monoclinic Sb3AsS2Se4 [#8] | rVV10 (remark: doubtful: the cell and its end members may not have kept one structure) | energy of mixing from Sb2SSe2 and As2SSe2 in the R-3m structure 7.773 meV/atom